Computed values

When N on O's site with added F near the interface of amorphous SiO2 on amorphous InGaZnO4 (model 2) (3.5 Å into the amorphous InGaZnO4 from interface 1) is calculated with HISS (remark: one site in one model; a metastable level in HSE06; includes a wider rearrangement of the stack; an unsure charge correction; the same calculation in HSE06 missed its lab check), the (+6/+5) charge transition level above the a-InGaZnO4 VBM is 1.94 eV.
When N_O near the a-Al2O3/a-InGaZnO4 interface (at a depth of 1.4 Å in amorphous Al2O3 from interface 2, 3-fold coordinated by Al) is calculated with HISS (remark: one site in one model; includes a wider rearrangement of the stack; not converged with the cell's size; an unsure charge correction; the same calculation in HSE06 missed its lab check), the (+5/+4) charge transition level above the a-InGaZnO4 VBM is 1.71 eV and the (+4/0) charge transition level above the a-InGaZnO4 VBM is 2.21 eV.
When interstitial-type O defect near the boundary of non-crystalline HfO2 on non-crystalline InGaZnO4 (6.1 Å into the amorphous InGaZnO4 from interface 1, bonded to 1 In + 1 O + 1 Zn at charge 0, bonded to 3 Ga + 1 In at charge -2) is calculated with HISS (remark: one site in one model; the same calculation in HSE06 missed its lab check), the (0/-2) charge transition level above the a-InGaZnO4 VBM is 2.48 eV.